Simulation summary

formula; case; theory; result
CrB-type vanadium monoboride; r2SCAN structure, axes c < a < b; GGA-PBEsol; ballistic conductance per unit area across the (111) plane 0.561 ×10¹⁵ S/m²
gaseous ZnMe2(PH3); name: dimethyl(phosphine)zinc; ωB97X-D3(BJ); "Hirshfeld atomic charge of Zn 0.41 e; charge per CH3 ligand (Hirshfeld) -0.26 e; phosphine Hirshfeld charge 0.11 e"